Calculated properties

With PW6B95-D3(BJ)//ωB97X-D3(BJ), we obtain for the gas-phase reaction HfCl$_4$ + CH$_3$SH → Hf(CH$_3$S)Cl$_3$ + HCl (remark: the same calculation in ωB97M-V missed its lab check on activation energies; the saddle lies below the separated products) a H(TS) − H(separated reactants) at 298 K on the singlet (S = 0) surface of 55.4 kJ/mol.
With transition-state theory on PBEsol with r2SCAN+rVV10's prefactor, we obtain for a single Cu adatom on monolayer h-BN under 1.5% of biaxial tension (remark: the same calculation in r2SCAN+rVV10 missed its lab check on barriers) a hopping rate per path in the easiest direction at 25 °C of 1.3e+10 s⁻¹ and a hopping rate per path in the easiest direction at 100 °C of 3.4e+10 s⁻¹.
Calculations on Pca2₁ ZrO$_2$ with 6.25% Ga on cation sites, compensated by vacancies on 1.56% of O sites (clamped to the polar phase's (001) plane at +1% biaxial strain, in its own lowest orientation, one quasi-random Zr30Ga2O63 cell) with r2SCAN+rVV10 yield a unit-cell volume per cation site of 34.06 Å3 and a mean in-plane stress (tensile positive) of 2.4 GPa.
Calculations on a bilayer of MoSiGeN4 (N-Ge-N-Mo-N-Si-N from the bottom) on MoSi2N4 in AbBcBbA CaAbAaC stacking (sites lettered from the bottom, anions in capitals, strained to a common lattice) with rev-vdW-DF2 with spin-orbit coupling (remark: not checked against measurements) yield a vacuum-aligned VBM at Γ (upper-side vacuum) of -5.007 eV, a share of the VBM partial charge density in layer 1 from the bottom of 98 %, a share of the VBM partial charge density in layer 2 from the bottom of 2 %, a CB edge position (K point) vs. top vacuum level of -3.946 eV, a CBM weight on layer 1 from the bottom of 0.00 % and a CBM weight on layer 2 from the bottom of 100 %.